Simulation summary

HfZrTiN2 (Cm) by r2SCAN → volume per atom 13 A^3/atom
tetragonal UFe2Si2 (I4/mmm) by PBEsol → volume per atom 14 A^3/atom
trigonal InGeS3 (P-31m) by PBEsol+D3(BJ) → volume per atom 21 A^3/atom
cubic HfCoNiIn (F-43m) by SevenNet-l3i5 (machine-learned potential) → volume per atom 16 A^3/atom